crystal, case, method, remark, absolute IR intensity A per cell (E-field perpendicular to the surface) [km/mol]
"SiO2(101) (α-cristobalite, 4.9 single silanols/nm²)", "band of the Si-O stretch of OH bonded to Hf and Si (one mode per cell) at the reacting site before the step O-Hf(OMe)3* → O-HfH(OMe)2* + H2C=O (earlier: Hf(OMe)4 monomer binds at O-H and loses OMe as MeOH), slab model with a cell area of 1.6 nm²", DFT-PBEsol, not checked against measurements, 63